1. orthorhombic Hf₃Ga₃Al₂ (Pmmm): r²SCAN formation energy per atom -0.5 eV per atom